{"compound": "BH2(ads) on N(CH3)2-precovered Mo(110) with a N(CH3)2 areal density of 2.7 × 10^14 cm⁻²", "system": "periodic surface cell of 1.12 square nanometres", "method": "rev-vdW-DF2", "nearest surface Mo distance from adsorbate B [Å]": 2.15, "nearest surface Mo distance from adsorbate H [Å]": 2.09, "B–H bond length in the adsorbate [Å]": 1.25}